Calculated properties

Pb3Au2Zn2P4 (lead gold zinc phosphide) [P-3m1, trigonal], shear strain of +2.4% between the [11-20] and [0001] directions by DFT (r2SCAN) → optical reflectance for 589 nm light 52.80 %, n at 589 nm 4.382, absorption index k at 589 nm 2.859, n at 193 nm 1.093, absorption index k at 193 nm 2.061
La2RhIn8 [P4/mmm], +2.25% shear strain between [001] and [110] by DFT (r2SCAN) → DOS within ~0.4 eV of EF 0.395 states/eV per atom, E(ε) − E(0) 1.437 meV atom⁻¹, shear component of the stress tensor 0.802 GPa